Formula, Symmetry, System, Method, Density of states N(E) averaged over approximately E_F ± 0.4 eV [states/eV per atom], Spin polarisation near the Fermi level [%], Maximum atom-resolved spin moment [μ_B]
PbRuO3, "Pnma, #62", at 6 GPa, r2SCAN, 0.351, -60.08, 1.187